First-principles data

Formula & System & Theory & Remark & Result \\
\hline
C-alloyed SrHfO$_{3}$ perovskite with 1 C on the Hf sublattice per 8 formula units & σ = 0, SG P1, a$_{pc}$ ≤ b$_{pc}$ ≤ c$_{pc}$ & PBEsol on r2SCAN+rVV10 geometries & not checked against measurements & a-axis Born effective charge averaged over the Sr atoms 2.51 e; site-averaged b-axis Born effective charge of strontium 2.51 e; mean Born effective charge Z*$_{cc}$ of Sr 2.55 e; a-axis Born effective charge averaged over the Hf atoms 5.32 e; site-averaged b-axis Born effective charge of hafnium 5.34 e; mean Born effective charge Z*$_{cc}$ of Hf 5.32 e \\
perovskite SrTiO$_{3}$:Nd,Al (3 Nd_Sr + 3 Al_Ti per 8 f.u.) & one special quasirandom structure, stress-free, space group P1, pseudo-cubic axes ordered a ≤ b ≤ c & PBEsol on r2SCAN+rVV10 geometries & not checked against measurements & a-axis Born effective charge averaged over the Sr atoms 2.57 e; site-averaged b-axis Born effective charge of strontium 2.54 e; mean Born effective charge Z*$_{cc}$ of Sr 2.77 e; a-axis Born effective charge averaged over the Nd atoms 4.06 e; site-averaged b-axis Born effective charge of neodymium 4.23 e; mean Born effective charge Z*$_{cc}$ of Nd 4.04 e \\
Ce-alloyed SrHfO$_{3}$ perovskite with 1 Ce on the Hf sublattice per 8 formula units & sp. gr. P$\bar{1}$, zero applied stress, pseudo-cubic basis with c ≥ b ≥ a & PBEsol on r2SCAN+rVV10 geometries & not checked against measurements & a-axis Born effective charge averaged over the Sr atoms 2.46 e; site-averaged b-axis Born effective charge of strontium 2.53 e; mean Born effective charge Z*$_{cc}$ of Sr 2.52 e; a-axis Born effective charge averaged over the Hf atoms 5.76 e; site-averaged b-axis Born effective charge of hafnium 5.77 e; mean Born effective charge Z*$_{cc}$ of Hf 5.74 e \\